crystal	space group	case	method	result
BaNiO2	Cmcm	-	r2SCAN+U+rVV10	shear modulus 35 GPa; Young's modulus of elasticity 94 GPa
Nb2GeSi2As	P4mm	spin-orbit: if heavy	r²SCAN	r2SCAN resistivity of a square wire of width 8 nm at 300 K, including any spin-orbit correction 41.6 μΩ·cm